Calculated properties

r2SCAN gives La4YSc (Cmmm) a shear modulus μ of 18.9 GPa, a Young's modulus of elasticity of 46.3 GPa, a Poisson ratio of 0.23, a crystal density of 5.43 g/cm³, a B of 28.2 GPa and a universal anisotropy index A^U of 1.4.

r2SCAN gives La2Ag2In (P4/mbm) a per-atom electron population of the occupied In(5s) states of 1.3, an In 5s-band center vs. EF (occupied states) of -5.29 eV, a per-atom electron population of the occupied In(5p) states of 2.3 and an In 5p-band center vs. EF (occupied states) of -1.51 eV.

r2SCAN shifted to the HSE06 gap gives KCaBeF5 (C2/c) a direct optical absorption onset E_onset at 1 μm⁻¹ of 9.26 eV, a theoretical absorption onset relative to the band gap of 0.15 eV, a direct optical absorption onset E_onset at 10 μm⁻¹ of 10.11 eV, an optical absorption coefficient for vertical transitions at a wavelength of 589 nm of 0.00 per μm and an ideal PCE at 0.5 μm absorber thickness (direct transitions only) of 0.0 %.

r2SCAN predicts that Na4NpTa3N8 (R-3m) has a net magnetic moment μ of 0.1 μ_B/atom.

r2SCAN gives Sc3Pd4 (R-3) a spectral width of the hyperbolic regime of 0.00 eV and an avg. Im ε_inter for λ from 800 to 2500 nm of 44.

r2SCAN shifted to the HSE06 gap predicts that Y2MoO6 (P42/mnm) has a n⊥c (λ = 589 nm) of 2.30 and a refractive index along the c axis at 589 nm of 2.35.

r2SCAN gives CrPd9Sb2 (P4/mmm) a volume per atom of 16 Å^3/atom.

r2SCAN+rVV10 gives GeOF2 (C2/m) a per-atom electron population of the occupied F(2p) states of 5.5 and an occupied F 2p band centre relative to the VBM of -2.18 eV.